Simulation summary

crystal; functional; index of refraction (GGA-PBEsol); optical birefringence from the PBEsol functional
tetragonal InTlTe₂; PBEsol, on the structure from r²SCAN+rVV10, of the electrons alone; 3.701; 0.173